Calculated properties

At the HSE06-D3(BJ)//r2SCAN+rVV10 level, the reaction Ru(tmm)(CO)3 → Ru(tmm)(CO)2* + CO (Ru(tmm)(CO)3 = tricarbonyl(trimethylenemethane)ruthenium) on 4H-SiC(0001), with one OH on each top Si atom (0.98 nm² cell) (remark: r2SCAN+rVV10 missed its lab check on barriers; a higher saddle may lie on the way; on the hexagonally stacked one of this polytype's two terraces) shows an activation barrier (from the adsorbed state) of 1.83 eV and a transition-state energy (relative to the separated reactants) of 1.33 eV.